First-principles data

crystal  system  method  remark  areal density of Al(film)–Pt(electrode) contacts [per nm²]  closest Al(film)···Pt(electrode) contact [Å]  average Al(film)–Pt(electrode) bond length [Å]  areal density of Sc(film)–Pt(electrode) contacts [per nm²]  closest Sc(film)···Pt(electrode) contact [Å]  average Sc(film)–Pt(electrode) bond length [Å]
w-Al0.67Sc0.33N(0001) capacitor (Pt(111) electrodes, shorted, V = 0)  8 cation planes thick, ordered alloy with zigzag chains of the rarer cation, fcc Pt strained to fit the film, abrupt single-domain model, with W in place of the metal of the electrode's first plane at its top interface, polarized away from the top interface, at the interface that the polarization points toward  r²SCAN+rVV10  not checked against measurements  7.2  2.50  2.53  14.5  2.70  3.11